Calculated properties

formula & functional & remark & log10 k$_{uni}$ (s⁻¹) in the high-pressure limit at 200 °C & log10 k$_{uni}$ (s⁻¹) in the high-pressure limit at 300 °C & log10 k$_{uni}$ (s⁻¹) in the high-pressure limit at 400 °C \\
\hline
gas-phase reaction SeHCl → Se + HCl & transition-state theory on PBE0-D3(BJ)//ωB97M-V & not checked against measurements; the products need a change of spin & -8.5 & -4.7 & -2.0 \\
gas-phase reaction TaO(OiPr)3 → Ta(O)H(OiPr)2 + Me2CO & transition-state theory on r2SCAN-D4//PBE0-D3(BJ) & not checked against measurements; the saddle lies below the separated products & -6.2 & -2.6 & -0.1 \\